DFT results

With BEEF-vdW on rescaled rev-vdW-DF2 geometries, we obtain for Ir(100) with one top-layer Ir atom replaced by Sb (remark: the same calculation in rev-vdW-DF2 missed its lab check on pure metals; the real surface reconstructs, unlike this one) a ΔE_sub (Sb from SbH₃(g) − 3/2 H₂(g), Ir to Ir(s)) of -2.93 eV and an energy of the impurity at this site relative to the same kind of site 3.8 Å deep (negative means more stable here) of -2.74 eV.
Calculations on the cleavage of the Ge–H bond in the SiGe cluster model GeH(SiH₃)(OH)–H by HF in aqueous solution (3 added explicit waters, c(etchant) = 1 mol/L, along the associative path) with PBE0-D3(BJ)/SMD//B3LYP-D4 (remark: this method missed its lab check; the change with temperature is unreliable; ωB97M-V's barriers for Ge and SiGe are far above those from measured etch rates) yield a log10 of the per-bond transition state theory rate in s⁻¹ at 80 °C in 1 M etchant of -6.1.
Calculations on an indium interstitial in zircon-type hafnium orthosilicate (in the most stable geometry along its diffusion pathway) with PBEsol (remark: a rival form or path lies close; not checked against measurements) yield a relaxation volume of the defect with charge +3, electron chemical potential at the VBM of 17.4 Å³ and a relaxation volume in charge state +3 with the Fermi level at the conduction band minimum of 28.4 Å³.
With RPBE on r2SCAN+rVV10 geometries, we obtain for one Ta atom on free-standing pristine monolayer 1T-TiS2 (remark: the same calculation in r2SCAN+rVV10 missed its lab check; a lower state that displaces an atom of the sheet isn't counted) an E_sheet + E_free atom − E_sheet+atom at the most stable site of 6.93 eV.
Calculations on a free-standing α-Al₂O₃(01-12) thin film (corundum, R-3c, 5 cation layers) (Miller indices referred to a 4.8 × 4.8 × 13.0 Å cell, clean surface) with r2SCAN+rVV10 (remark: not checked against measurements) yield a mean bond length of oxygen with 3 cation neighbours on the face of lower vacuum level E_vac of 1.85 Å, a mean Bader charge on O atoms coordinated by 3 cations on the lower-vacuum-level face of -1.65 e, a mean bond length of oxygen with 4 cation neighbours on the face of lower vacuum level E_vac of 1.93 Å and a mean Bader charge on O atoms coordinated by 4 cations on the lower-vacuum-level face of -1.68 e.
With r2SCAN ΔSCF, we obtain for a hydroxyl's O at an O vacancy holding two H (charge +2) in amorphous In-Ga-Zn oxide (In:Ga:Zn = 2:1:1) (remark: a learned potential made the glass; some sites include a lasting rearrangement of the glass) an O 1s ΔBE spread (1σ over 7 sites) of 0.39 eV.
Calculations on an O atom (bonded to 3 In and 1 Zn; 3.45 Å from the defect) at an O vacancy (charge 0; the missing O was bonded to 2 In, 1 Ga and 1 Zn; nearest metals Ga at 1.3 Å, In at 2.0 Å, In at 2.4 Å, Zn at 2.5 Å and In at 3.5 Å) in amorphous mixed oxide of indium, gallium and zinc in the atomic proportions 4:1:1 with HSE06 on r2SCAN geometries (remark: such values missed their lab check; a learned potential made the glass) yield a ¹⁷O QCC (C_Q) of 1.70 MHz.
Calculations on polar Pca2₁ ZrO₂ with cation-site fractions of 9.38% Sc and 9.38% V (unstressed, one Zr₂₆Sc₃V₃O₆₄ special quasi-random structure, single-domain, long axis labelled 1, positive 3 along the polarization relative to the fluorite parent phase) with LDA (remark: not checked against measurements) yield an elastic stiffness C44 of 67 GPa, an elastic stiffness C55 of 44 GPa and an elastic stiffness C66 of 81 GPa.
Calculations on Hf₃Cu₄Si₄ in #71 (r2SCAN-relaxed structure, a < b < c) with r2SCAN + Boltzmann transport with a constant mean free path (remark: this method missed its lab check) yield an apparent carrier density 1/(e·abs(⟨R_H⟩)) at 295 K of 2.57 ×10²² cm⁻³ and a μ_Hall/ℓ (T = 295 K, MFP ℓ in nm) of 1.39 cm²/Vs.
Calculations on rutile-phase TiO₂ containing 2 Y in place of Ti and 1 vacant O site per 8 formula units (lowest-energy configuration found, (101) film epitaxially strained to IrO₂, space group P1, ideal rutile axes, single domain at 0 K and constant strain) with r2SCAN+rVV10 with PBEsol's Born charges and ε∞ (remark: this method missed its lab check; the rutile cell is partly reconstructed; the cell is polar, so this may be a frozen ferroelectric's response; undoped rutile TiO2 comes out much too soft) yield a Tr(ε_static)/3 of 39.6, a static dielectric constant ε_s normal to the film plane of 45.6, a static κ along the a axis of 30.9, a static permittivity ε_b of 30.7 and a static dielectric tensor component ε_cc of 57.3.
With r2SCAN+rVV10, we obtain for the reaction [C5H7O2]* + Mo(NtBu)2(NMe2)2 → NMe2* + [C5H7O2]Mo(NtBu)2(NMe2)* (Mo(NtBu)2(NMe2)2 = bis(tert-butylimido)bis(dimethylamido)molybdenum) at a full inhibitor layer of acetylacetone (enol) (bound by Hacac → C5H7O2* + ½ H2; 2.7 per nm²), less one molecule per cell, on bare W(110) slab (A = 1.48 nm² per cell) (remark: not checked against measurements; from a constrained structure, not a true saddle) a ΔE_TS (vs. separated reactants) of 1.42 eV and a transition-state energy relative to the adsorbed state of 2.29 eV.
With ωB97M-V/SMD//B3LYP-D4, we obtain for aqueous-phase scission of the silicon–oxygen bond in Si(OH)F₂-OSiH₃ (a molecular model for SiO₂) by the F⁻ ion (2 added explicit waters, c(etchant) = 1 mol/L, along the associative path) (remark: this method missed its lab check) an E_elec(RC) rel. to isolated reactants of -58.8 kJ mol⁻¹, an electronic energy of TS1 (Si–F bond formation) relative to the isolated reactants of -54.1 kJ mol⁻¹, an electronic energy of INT1 (adduct) relative to the isolated reactants of -98.2 kJ mol⁻¹, a TS2 electronic energy referenced to the free reactants (Si-O bond-forming step) of -70.2 kJ mol⁻¹, an E_elec rel. to isolated reactants (2nd intermediate, adduct) of -74.4 kJ mol⁻¹ and an electronic energy of the third transition state relative to the separated reactants (Si-O breaks and 2 H transfers) of -22.5 kJ/mol.
With LDA, we obtain for wurtzite Al0.75Sc0.25N with B on 8.33% of the cation sites ((0001) film at +3% biaxial strain, one quasi-random Al32Sc12B4N48 cell) (remark: not checked against measurements) a longitudinal sound velocity v_33^D of 8.61 km s⁻¹.
Calculations on a free pair of neutral silver and indium atoms (lowest electronic state found, relative to the separated-atom limit) with scalar-relativistic r2SCAN (remark: not checked against measurements) yield an interaction energy ΔE_int at 0.35 Å of 8834.8 eV, an interaction energy ΔE_int at 0.4 Å of 6093.2 eV, an interaction energy ΔE_int at 0.45 Å of 4401.4 eV, an interaction energy ΔE_int at 0.5 Å of 3277.6 eV, an interaction energy ΔE_int at 0.6 Å of 1869.5 eV and an interaction energy ΔE_int at 0.7 Å of 1070.2 eV.
Calculations on the coherent (111) twin boundary in aluminium arsenide in #216 (rotation twin, 3% compression along the plane normal, enthalpy at that constant normal stress, repeat distance 35 Å) with TASK on r2SCAN geometries (remark: not checked against measurements) yield a calculated band gap of the perfect crystal of 2.180 eV.
With HSE06, we obtain for a single F-for-O substitution in an amorphous oxide with cation composition In:Ga:Zn = 2:1:3 (O site, first coordination shell in the undefected structure: 2 Zn (1.85, 2.10 Å) + 1 In (2.15 Å)) (remark: a learned potential made the glass; not checked against measurements; one site in one model) an energy of the oxygen vacancy filling reaction with half a molecule of F₂ (defect charge 0 unfilled and +1 filled, Fermi level at the conduction band minimum, negative if favoured) of -4.45 eV and an energy of the oxygen vacancy filling reaction with half a molecule of F₂ (defect charge +2 unfilled and +1 filled, Fermi level at the conduction band minimum, negative if favoured) of -4.30 eV.
With PBEsol on r2SCAN geometries, we obtain for an extra Cu atom in amorphous LaAlO3 (charge +1, Fermi level at mid-gap, mean over cells' lowest sites) (remark: not checked against measurements; a learned potential made the glass) a heat of solution relative to bulk Cu of 0.93 eV and an E_sol vs. isolated Cu atom of -3.15 eV.
Calculations on the gas-phase reaction P(NHtBu)3 → P(NHtBu)2 + NHtBu with a collision-limit estimate on PBE0-D3(BJ) (remark: not checked against measurements) yield a common logarithm of an upper bound on the high-pressure-limit rate constant in s⁻¹ at 200 °C of -11.4, a common logarithm of an upper bound on the high-pressure-limit rate constant in s⁻¹ at 300 °C of -5.6 and a common logarithm of an upper bound on the high-pressure-limit rate constant in s⁻¹ at 400 °C of -1.5.
With r²SCAN, we obtain for an O atom (bonded to 1 In and 2 Ga at 1.87 to 2.10 Å) in amorphous In-Ga-O with In:Ga = 3:1 (defect-free quenched configuration #2) (remark: such values missed their lab check; a learned potential made the glass) a ¹⁷O QCC (C_Q) of 5.89 MHz and an EFG asymmetry parameter η of 0.26.
Calculations on the reaction H2O(g) → OH* + H* (dissociative adsorption) at neighbouring atoms of two dimers in one row (bare Ge and bare Ge) on clean germanium (001) surface with a 2×1 reconstruction (A = 2.56 nm² per surface cell) with rev-vdW-DF2//r2SCAN+rVV10 (remark: not checked against measurements) yield a ΔE_ads before reaction (negative if bound) of -0.48 eV and a product energy referenced to the separated reactants of -0.72 eV.
With r2SCAN+rVV10//rev-vdW-DF2, we obtain for the dissociation of adsorbed HCOO into adsorbed CO₂ and H on Ru(10-15) (remark: the same calculation in rev-vdW-DF2 missed its lab check) an activation energy from the adsorbed reactant of 1.04 eV.
With r²SCAN, we obtain for Re at the coincidence interface of Mo(110) with Ta-terminated WC-type TaN(0001) (one solute atom per 1.05 nm², matched at 15:14 surface cells, rotated by 0.4°, TaN strained by 1.4% and -0.7%) (remark: this method missed its lab check; an idealized interface, with no sites tried inside the TaN; the host has moments that may be an artifact) a Rice-Wang strengthening energy per solute atom (positive = strengthening, negative = embrittling), solute remaining on the TaN surface of 0.95 eV and a change in work of separation per unit area, solute on the TaN fracture surface of 0.14 J m⁻².
Calculations on tetragonal Hf₀.₅Zr₀.₅O₂:Ge (P42/nmc, Ge at 25% of cations) (relaxed lattice parameters and positions (zero stress), one Hf₁₂Zr₁₂Ge₈O₆₄ SQS, no configurational averaging) with HSE06 (remark: the same calculation in r2SCAN+rVV10 missed its lab check; the tetragonal cell is distorted, and is tetragonal only on average; the cell is held, and may deform if free) yield a mean static dielectric constant at fixed strain of 26.0, a lowest principal clamped static permittivity ε^S of 16.8, an ε_2^S (static, ε_1^S ≤ ε_2^S ≤ ε_3^S, principal values) of 28.0 and a maximum principal static dielectric constant, strain-clamped of 33.2.
With r2SCAN with semicore states, we obtain for an O atom (bonded to 1 In, 1 Ga and 1 Zn at 1.82 to 2.29 Å) in amorphous mixed oxide of indium, gallium and zinc in the atomic proportions 1:1:2 (defect-free quenched configuration #4) (remark: such values missed their lab check; a learned potential made the glass) a ¹⁷O QCC (C_Q) of 5.45 MHz.